DFT results

ZnPCl (space group P6_3/mmc) by r2SCANh → calculated Eg 0.87 eV
TlAg3S2 (space group P-3m1) by HSE06 → calculated Eg 1.83 eV
CsCu2NbTe4 (space group C2) by HSE06 → calculated Eg 1.64 eV
WMoTe4 (space group Pmma) by HSE06 → calculated Eg 1.33 eV